Calculated properties

formula	symmetry	system	functional	cell volume per atom [Å³ per atom]
C<sub>4</sub>NbTi<sub>4</sub>	No. 87	-	GFN1-xTB (tight binding)	10.3
IrSnTe	No. 14	(001) biaxial strain, ε = -3%	DFT (PBEsol)	21.4